Calculated properties

DFT-r2SCAN predicts that Li11Ti24N36 (P2/m) has a modulus of elasticity in shear of 100 GPa and a Young's modulus (Y) of 248 GPa.
DFT-r2SCAN gives triclinic Sr7Ag24BeF48 (P1) an average volume per atom of 15 Å^3/atom.
r2SCAN+rVV10 predicts that orthorhombic GaVI3 (Cmcm) (remark: the magnetic order is undecided) has a magnetic moment of 0.6 Bohr magnetons per atom.
an estimate of Ce³⁺'s light (r2SCAN+U ΔSCF and a learned potential's force constants) predicts that rhombohedral YAl(BO3)2 (R-3) has a Ce(III) luminescence Stokes shift (est.) of 0.22 eV and an estimated FWHM of each of the two Ce³⁺ emission bands at room temperature of 203 meV.